Computed values

According to r2SCAN ΔSCF on r2SCAN+rVV10 geometries, a surface Co atom (bonded to 7 Si, and to Si of the adsorbate; 0.4 Å below the adsorbate-free surface's top heavy atom) beside reacted SiMe2Cl2 (split into C2H6ClSi (on Co) and Cl (on Co and Si)) on adsorbate-free (111) surface of CoSi2 with Si/Co/Si as its top three atomic layers (areal coverage of 0.91 per square nanometer) (remark: its lab check passed, but had no case like this; other products may be lower) has a Co 2p3/2 binding energy shift relative to the substrate peak of 0.04 eV, a Co 2p3/2 CLS in the initial-state approximation, relative to the substrate peak of 0.18 eV and a screening component of the substrate-referenced cobalt 2p3/2 binding-energy shift of -0.14 eV.